Computed values

Crystal; Symmetry; System; Functional; Remark; Computed electronic band gap [eV]
Sn2LaKO6; I-42m; (001) plane strained biaxially by +2%, remaining dimensions unchanged; PBEsol; -; 1.29
GeP2O6F2; P-3; constrained to the SnP2O6F2 lattice; DD-r²SCANH; -; 9.64
HgMg4S5; R-3m; -; HSE06; -; 1.76
KBrCl6; C2/m; [100]–[010] shear strain: +3%; revPBE0; doubtful: the step to a band edge, which was taken from another method's bands, may not hold here; 4.11